the gas-phase protolysis Ta(OH)2Br3 + H2O → Ta(OH)3Br2 + HBr / ωB97X-D3(BJ) / Ta-Br distance (reacting bond in the first reactant) 2.43 Å / Ta-Br Mayer bond order (reacting bond in the first reactant) 1.16 / Hirshfeld charge on the Ta in the first reactant 0.64 e / H-O distance (reacting bond in the second reactant) 0.96 Å / H-O Mayer bond order (reacting bond in the second reactant) 1.00